Calculated properties

[r2SCAN+rVV10] rhombohedral FrTlH (R-3m, no. 166): lightness in the CIE L*a*b* color space = 67, CIELAB red-green coordinate a* = 3, b* = -2, chroma in the CIE L*a*b* colour space = 3
[r2SCAN+rVV10] Ag2GeTe3 (Imm2): lightness in the CIE L*a*b* color space = 60, CIELAB red-green coordinate a* = 0.00, b* = -4, chroma in the CIE L*a*b* colour space = 4
[DFT-r2SCAN] hexagonal CrB₂ (P6₃/mmc, no. 194): lightness in the CIE L*a*b* color space = 73, CIELAB red-green coordinate a* = 1, b* = -4, chroma in the CIE L*a*b* colour space = 4
[DFT-r2SCAN] AgZnAl (P3m1): lightness in the CIE L*a*b* color space = 91, CIELAB red-green coordinate a* = 0.00, b* = 2, chroma in the CIE L*a*b* colour space = 2
[DFT-r2SCAN] orthorhombic Ba₂Au₃Bi (Fmmm, no. 69): lightness in the CIE L*a*b* color space = 69, CIELAB red-green coordinate a* = 5, b* = 1, chroma in the CIE L*a*b* colour space = 5
[DFT-r2SCAN] tetragonal Sr₂CoAsN (P4/mmm, no. 123): lightness in the CIE L*a*b* color space = 64, CIELAB red-green coordinate a* = -1, b* = -6, chroma in the CIE L*a*b* colour space = 7
[DFT-r2SCAN] tetragonal FePt₄Ag (P4/mmm, no. 123): lightness in the CIE L*a*b* color space = 86, CIELAB red-green coordinate a* = 0.00, b* = 3, chroma in the CIE L*a*b* colour space = 3
[DFT-r2SCAN] tetragonal CoIrAl₂ (P4/mmm, no. 123): lightness in the CIE L*a*b* color space = 75, CIELAB red-green coordinate a* = 0.00, b* = 5, chroma in the CIE L*a*b* colour space = 5
[DFT-r2SCAN] tetragonal ordered RbAlSn₀.₅Si₀.₅ (P4mm, no. 99): lightness in the CIE L*a*b* color space = 72, CIELAB red-green coordinate a* = -6, b* = -7, chroma in the CIE L*a*b* colour space = 9
[DFT-r2SCAN] cubic Zr₂MnRh (Fm-3m, no. 225): lightness in the CIE L*a*b* color space = 78, CIELAB red-green coordinate a* = 4, b* = 8, chroma in the CIE L*a*b* colour space = 9
[r2SCAN+rVV10] rhombohedral ordered YTe₀.₅Se₀.₅ (R3m, no. 160): lightness in the CIE L*a*b* color space = 68, CIELAB red-green coordinate a* = 17, b* = 26, chroma in the CIE L*a*b* colour space = 31
[DFT-r2SCAN] tetragonal Ca₅RhAg₄ (P4/mmm, no. 123): lightness in the CIE L*a*b* color space = 85, CIELAB red-green coordinate a* = -1, b* = 5, chroma in the CIE L*a*b* colour space = 5
[DFT-r2SCAN] tetragonal ZrTa₅Nb₄ (P4/mmm, no. 123): lightness in the CIE L*a*b* color space = 74, CIELAB red-green coordinate a* = 6, b* = -1, chroma in the CIE L*a*b* colour space = 6
[DFT-r2SCAN] tetragonal HfPd₅Zn (P4/mmm, no. 123): lightness in the CIE L*a*b* color space = 77, CIELAB red-green coordinate a* = -2, b* = -9, chroma in the CIE L*a*b* colour space = 9
[DFT-r2SCAN] Y3ScAg4 (P4/mmm): lightness in the CIE L*a*b* color space = 70, CIELAB red-green coordinate a* = 7, b* = 6, chroma in the CIE L*a*b* colour space = 9
[DFT-r2SCAN] orthorhombic SrLaPdPt (Amm2, no. 38): lightness in the CIE L*a*b* color space = 71, CIELAB red-green coordinate a* = 4, b* = -5, chroma in the CIE L*a*b* colour space = 6
[DFT-r2SCAN] tetragonal Fe₂NiPd (I4/mmm, no. 139): lightness in the CIE L*a*b* color space = 82, CIELAB red-green coordinate a* = 1, b* = 3, chroma in the CIE L*a*b* colour space = 3
[DFT-r2SCAN] tetragonal MgAu₆ (P4/mmm, no. 123): lightness in the CIE L*a*b* color space = 86, CIELAB red-green coordinate a* = 2, b* = 15, chroma in the CIE L*a*b* colour space = 15
[r2SCAN+rVV10] orthorhombic Sc₃ZrSb₄ (Cmmm, no. 65): lightness in the CIE L*a*b* color space = 72, CIELAB red-green coordinate a* = 0.00, b* = 1, chroma in the CIE L*a*b* colour space = 1
[DFT-r2SCAN] tetragonal ScCoNi₂C (P4/mmm, no. 123): lightness in the CIE L*a*b* color space = 72, CIELAB red-green coordinate a* = 1, b* = 2, chroma in the CIE L*a*b* colour space = 2
[DFT-r2SCAN] tetragonal Ca₂MgAu₃Ge₄ (P-4m2, no. 115): lightness in the CIE L*a*b* color space = 74, CIELAB red-green coordinate a* = 2, b* = 3, chroma in the CIE L*a*b* colour space = 4
[DFT-r2SCAN] orthorhombic La₃Au₂Ga₃ (Cmcm, no. 63): lightness in the CIE L*a*b* color space = 77, CIELAB red-green coordinate a* = -1, b* = 4, chroma in the CIE L*a*b* colour space = 4
[DFT-r2SCAN] tetragonal YSc₂In (P4/mmm, no. 123): lightness in the CIE L*a*b* color space = 77, CIELAB red-green coordinate a* = 3, b* = 15, chroma in the CIE L*a*b* colour space = 15
[DFT-r2SCAN] tetragonal Ti₃WCo₂ (P4/mmm, no. 123): lightness in the CIE L*a*b* color space = 78, CIELAB red-green coordinate a* = 0.00, b* = -1, chroma in the CIE L*a*b* colour space = 1